Computed values

SOGGA predicts that tetragonal Sr-Mg-Pt-In compound SrMg<sub>2</sub>PtIn(100) (I4mm, No. 107) (13.1 Å thick layer) (remark: doubtful: it includes the strain energy of another functional's geometry) has a surface energy per unit area of 0.89 J/m^2.